According to HSE06, Ta₄IrRhNi₁₆ in P1̄ has an energy of mixing from Ta2RhNi8 and Ta2IrNi8 in the C2/m structure of -0.163 meV/atom.
At the r2SCAN level, the point defect Zr(Y) in YInGeS₄ in P2₁ (1 out of 4) shows a substitution energy of 2.15 eV.
According to PBEsol, the point defect V(Sr)⁰ in Sr₆Ga₅N in R3̄c (relative to the pure elements, supercell of 24 atoms) has a defect formation energy of 1.82 eV.
At the revTPSS level, Bi substituting for Sn in a sheet of SnGeSe4 (1 in 4) (remark: doubtful: it includes the strain energy of another functional's geometry) shows a substitution energy of 0.91 eV.
According to HISS, the LuAgTe₂ (100) surface in P4̄2₁m (13.7 Å thin film) has an electron affinity of 4.37 eV.
At the HISS level, RbZn₄P₃ in R3̄m shows a calculated widest gap near the Fermi level of 1.422 eV and a calculated gap between filled and empty levels of 1.422 eV.
According to HSE12s, the hafnium oxide (100) surface in Pmn2₁ (3.4 Å thin film) has an electron affinity of 2.65 eV. Experimentally, HfO2 (phase not stated) has an electron affinity of 2.5 eV.
At the vdW-DF-cx level, a neutral O interstitial in KMgAuSe2 in P2/c (30-atom cell, from the pure elements) (remark: doubtful: it includes the strain energy of another functional's geometry) shows a defect formation energy of -1.33 eV.
According to HSE06, the LiBa₂RuO₆ (110) surface in Fm3̄m (11.3 Å thin film) (remark: doubtful) has a calculated band gap of 0.40 eV.
According to vdW-DF3-opt2, Ga₆PSb₅ in Pm has a density of states within about 0.4 eV of the Fermi level of 0.057 states/eV per atom.
At the PBEsol level, a neutral Cu-on-Hf antisite (8-fold site) in Hf5Cu3 in P4/mmm (32-atom cell, Hf-rich) shows a defect formation energy of 1.00 eV.
According to PBEsol, the In₄Bi (010) surface in C2/m (7.0 Å thin film) has a mean distance to the nearest neighbour of 3.163 Å, a distance between the film's outermost nuclei of 4.861 Å and a shortest distance between two atoms of 3.115 Å.
According to PET-OMAD-S (machine-learned potential), CaAl₃Ge in P1 has a shear modulus (Hill average) of 12.30 GPa, a Young's modulus (Hill average) of 34.44 GPa and a Poisson's ratio (Hill average) of 0.401.
According to r2SCAN+D4, the BaGaAlTe₄ (100) surface in P4/nbm (4.2 Å thin film) has a calculated smallest direct gap of 2.151 eV.
At the PBEsol level, the point defect Nb(Se) in Na₂H₄NiSe₂O₁₀ in P1̄ (1 out of 4) shows a calculated gap between filled and empty levels of 0.414 eV.
At the r2SCAN level, the (100) surface of LaSe2 in Immm (6.4 Å film) (remark: doubtful) shows a work function of 4.19 eV.